DFT results

FeC6Ge2N6 (space group P-3), at 1 GPa
functional: rev-vdW-DF2
remark: doubtful: the cells may differ in a second way, such as a distortion that only some of them made, so their differences needn't come from the stated change
atomic volume: 14.4 Å^3/atom